Computed values

## ScTaMo4 (space group C2/m)
r²SCAN results
mean distance d_avg of the 8 nearest atoms from the Ta site: 2.840 Å

## WTa4 (space group C2/m)
r²SCAN results
mean distance d_avg of the 8 nearest atoms from the Ta site: 2.844 Å